Computed values

[LAK] Sn5GeSi3C in Cm (remark: doubtful: it includes the strain energy of another functional's geometry): mixing energy relative to Sn5GeSi4 and Sn5GeC4 in the Imm2 structure = 52.63 meV atom⁻¹
[LAK] tetragonal SrHg2In2 in I4/mmm, tetragonal: electronic density of states near the Fermi level (within about 0.2 eV) = 0.344 states/eV per atom